DFT results

η2-AlCu (C2/m), (010) surface, 6.0 Å film by MACE-MPA-0 (machine-learned potential) -> surface energy σ 1.2 J/m²